PBE0-D3(BJ)//ωB97X-D3(BJ) run on intermediate of the gas-phase protolysis Si(CH3)3(N(CH3)2) + HI → SiI(CH3)3 + HN(CH3)2, singlet, whose only reacting bonds are the old Si-N and the new H-N (remark: not checked against measurements) finished: enthalpy at 298 K relative to the separated reactants = -79.8 kJ/mol
PBEsol run on ZrO₂:Si (Pca2₁, Si on 6.25% of cation sites), stress-free, one quasi-random Zr30Si2O64 cell (remark: not checked against measurements) finished: mean optical permittivity = 5.37
HSE06 run on N_O defect in amorphous InGaZnO₄ with a low mass density of 4.75 g cm⁻³, at an O site originally bonded to Ga at 1.80 Å, Zn at 1.91 Å, Zn at 2.10 Å, Fermi level at the conduction band minimum, against ½N2 and ½O2 (remark: a learned potential made the glass; not checked against measurements, and a related check on crystals missed; a single hole may be bound too weakly; one site in one model) finished: formation energy (charge 0) = 4.46 eV
harmonic transition-state theory on optB88-vdW//rev-vdW-DF2 run on reaction TiCpNCl* → TiNCl* + (Cp)* on N/Ti-terminated TiN(100) (remark: the same calculation in rev-vdW-DF2 missed its lab check on barriers; DFT didn't follow the whole path) finished: log10 of the forward rate constant in s⁻¹ (200 °C) = 0.2, log10 of the forward rate constant in s⁻¹ (300 °C) = 2.5, log10 of the forward rate constant in s⁻¹ (400 °C) = 4.1, log10 of the backward rate constant in s⁻¹ (300 °C, per site at unit coverages) = 11.9
rev-vdW-DF2//r2SCAN+rVV10 run on pristine W(110), reaction Hf(NMe2)4 → Hf(NMe2)3* + NMe2* (Hf(NMe2)4 = tetrakis(dimethylamido)hafnium) at a full inhibitor layer of (dimethylamino)trimethylsilane (bound by SiMe3(NMe2) → SiC5H14N* + ½ H2; 2.0 per nm²), 1.48 nm² cell (remark: not checked against measurements; an unconfirmed saddle; other bonds change too; the inhibitors move aside, over an unknown barrier) finished: transition-state energy (relative to the separated reactants) = 1.26 eV, activation barrier (from the adsorbed state) = 1.83 eV, shift of the transition-state energy by the inhibitor (inhibited less uninhibited surface, each at its best site) = 4.26 eV
transition-state theory on ωB97M-V//r2SCAN+rVV10 run on amorphous HfO₂ surface with an OH density of 6.7 nm⁻², reaction [C4H9S]* + MoO2Cl2 → Cl* + [C4H9S]MoO2Cl at a full inhibitor layer of butanethiol (bound by BuSH + OH* → C4H9S* + H2O; 3.3 per nm²), less one molecule per cell,, 1.19 nm² cell, gas at 10 Pa (remark: not checked against measurements; one patch of a glass that a learned potential made; with estimated vibrations) finished: Arrhenius activation energy of desorption of the gaseous product (400 °C) = 1.24 eV, log10 of the rate constant of desorption of the gaseous product in s⁻¹ (400 °C) = 10.6
HSE06 run on an O vacancy holding one H in amorphous Ga-Zn oxide (Ga:Zn = 5:1), mean over sites, Fermi level at the conduction band minimum, against ½O2 and ½H2 (remark: a learned potential made the glass; not checked against measurements) finished: formation energy (charge +1) = 4.13 eV, formation energy (charge -1) = 4.31 eV
r2SCAN run on amorphous In-Ga-Zn oxide (In:Ga:Zn = 2:1:2), O atom (bonded to 1 In and 2 Zn; to 2 In and 1 Zn without the defect; 3.91 Å from the defect) at an O vacancy holding one H (charge -1; as H on metal; the missing O was bonded to 1 In, 1 Ga and 1 Zn; nearest metals Ga at 1.8 Å, Zn at 2.0 Å, In at 2.5 Å, Zn at 3.0 Å and Zn at 3.3 Å) (remark: such values missed their lab check; a learned potential made the glass; it may ionize in a larger cell; metals trap two of the electrons, and in HSE06 such forms are almost never as stable as charge +1; includes a lasting rearrangement of the glass) finished: quadrupole coupling C_Q of ¹⁷O = 3.75 MHz, field-gradient asymmetry η = 0.85
B2GP-PLYP-D3(BJ)//ωB97X-D3(BJ) run on gas-phase dissociation AlMe2(NCO) → AlMe(NCO) + CH3 (remark: not checked against measurements) finished: bond dissociation energy at 0 K = 3.50 eV
rev-vdW-DF2 run on reaction Ru(EtCp)2* → Ru(cyclo[C(CHCH3)CHCHCHCH])(EtCp)* + H* on Ru(0001) precovered with 5.0 O per nm², 1.59 nm² cell (remark: the barrier may be too high, as the path starts above the reactants' lowest state) finished: C-H distance in the transition state (breaking bond) = 1.50 Å, magnitude of the transition state's imaginary frequency (rigid slab) = 869 cm-1, net Bader charge on the adsorbate in the transition state = 0.07 e, zero-point correction to the forward barrier = -0.14 eV
PBE0-D3(BJ)//ωB97X-D3(BJ) run on reactant complex of the gas-phase reaction HfCpCl3 + Si(OH)(NH2)3 → Hf(OSi(NH2)3)CpCl2 + HCl, singlet; second reactant: a molecular model of a silanol on nitride; surface modeled: silicon nitride (remark: not checked against measurements) finished: enthalpy at 298 K relative to the separated reactants = -97.4 kJ/mol
transition-state theory on r2SCAN+rVV10 run on hydroxylated monoclinic ZrO2(-111), with 4.5 bridging OH per nm², tricarbonyl(trimethylenemethane)ruthenium adsorbed on a full inhibitor layer of acetylacetone (enol) (bound by Hacac + OH* → C5H7O2* + H2O; 3.0 per nm²), less one molecule per cell,, 1.33 nm² cell, gas at 10 Pa (remark: not checked against measurements; the reference layer relaxed to a lower form; with estimated vibrations) finished: log10 of the equilibrium fractional coverage by the intact molecule, ignoring reactions (250 °C) = -8.7
DD-PBE0 on HSE06 geometries run on diamond cubic Si [Fd-3m], Fe on Si's site, charge 0, spin 2, about Cs symmetry, nucleus: Si with 4 Si at 2.33 to 2.36 Å, 3.9 Å from the atom with the most spin, mean of 2 alike finished: net spin on the atom (in its Voronoi cell) = 0.030 electrons
rev-vdW-DF2//r2SCAN+rVV10 run on non-crystalline SiO₂ carrying 4.1 Si-CH₃ moieties per nm², etch step (*O)3Si(CH3) + HF(g) → (*O)3SiF + CH4(g) (HF replacing CH3), at the Si that starts bonded to O at 1.61, O at 1.64, O at 1.66 and C at 1.84 Å, whose 1.84 Å bond breaks, 1.45 nm² cell (remark: not checked against measurements; may include the release of crowding strain; one patch of a glass that a learned potential made; one site of one small amorphous model) finished: reaction energy (from the separated reactants to the separated products) = -1.55 eV, reaction energy (from the separated reactants to the adsorbed products, before desorption) = -1.66 eV, desorption energy of the gaseous product = 0.11 eV
transition-state theory on rev-vdW-DF2//r2SCAN+rVV10 run on amorphous Si₃N₄, surface groups: 4.3 NH₂/nm² + 4.3 NH/nm², reaction [C5H7O2]* + Mo(NMe2)4 → NMe2* + [C5H7O2]Mo(NMe2)3 (Mo(NMe2)4 = tetrakis(dimethylamido)molybdenum) at a full inhibitor layer of acetylacetone (enol) (bound by Hacac + NH2* → C5H7O2* + NH3; 3.4 per nm²), less one molecule per cell,, 1.16 nm² cell, gas at 10 Pa (remark: not checked against measurements; from a constrained structure, not a true saddle; its edge-sharing tetrahedra may be unusually reactive; one patch of a glass that a learned potential made; the slab has a lower form; with estimated vibrations) finished: log10 of the rate constant of the reaction from the adsorbed state in s⁻¹ (250 °C) = -27.1
scalar-relativistic r2SCAN run on isolated neutral K–Pb atom pair, lowest electronic state found, the interaction energy over the bare nuclei's repulsion (remark: not checked against measurements) finished: screening function (0.7 Å apart) = 0.0230, screening function (0.8 Å apart) = 0.0161, screening function (0.9 Å apart) = 0.0115